Crystal, Symmetry, Case, Functional, Surface energy σ [J/m2]
CsKSnBi, Pbcm, (111) surface, r2SCAN+rVV10, 0.33
Nd4PdO7, P-1, (100) surface, r²SCAN, 0.89